Ru₃As₄Te₂ [Pnnm] by r²SCAN+rVV10 → volume per atom 19 Å³/atom